Calculated properties

Crystal; Symmetry; Theory; Result
CuInY; No. 12; PBEsol; "density of states N(E) averaged over approximately EF ± 0.2 eV 0.591 states/eV per atom; Voigt–Reuss–Hill shear modulus 36.99 GPa; E_VRH 96.46 GPa; isotropically averaged Drude plasma energy 3.908 eV; ρ0λ averaged over transport directions 15.08 10⁻¹⁶ Ω m²; Poisson's ratio from the Hill-averaged bulk and shear moduli 0.304"
MgGeAsP; I212121; PBEsol; me* 0.15 mₑ
BeCu2GeSe3Te; No. 1; PET-OMat-S (machine-learned potential); volume per atom 22.1 Å3/atom
ScAgTiS4; Imma; PET-OMAD-S (machine-learned potential); "Voigt–Reuss–Hill shear modulus 24.71 GPa; E_VRH 67.30 GPa; Poisson's ratio from the Hill-averaged bulk and shear moduli 0.362; longitudinal sound speed in the polycrystalline material 5.388 km/s; polycrystalline shear wave velocity 2.509 km/s; ΘD (elastic) 310.5 K"